Calculations on a surface Hf atom (bonded to 3 O, 4 F and H; 2.2 Å below the adsorbate-free surface's top heavy atom) beside intact adsorbed trisilylamine on F-terminated m-HfO<sub>2</sub>(-111) (18.3 F nm⁻²) (coverage 0.76 per nm²) with PBEsol ΔSCF on r2SCAN+rVV10 geometries (remark: its lab check passed, but had no case like this; the surface is metastable, as it has a lower form; its calibration, in a metal, may not carry over; a bond of the surface opens; less sure, as electrons probably drifted into a level that the hole pulls down; less sure for a transition metal in a compound) yield a Hf 4f7/2 core-level binding energy (CLBE, from the surface's pre-adsorption vacuum level, aligned to one measured peak) of 24.04 eV.